Simulation summary

Ti2CrWMn2 [P4mm], 1 + 1 superlattice by PBEsol+DMFT → largest persistent d-electron local moment in the paramagnet 0.178 μ_B, max. instantaneous d moment 2.045 μ_B, quasiparticle mass renormalization 1.218
Re4TaTi [F-43m, #216] by PBEsol+DMFT → largest persistent d-electron local moment in the paramagnet 0.205 μ_B, max. instantaneous d moment 1.606 μ_B, quasiparticle mass renormalization 1.058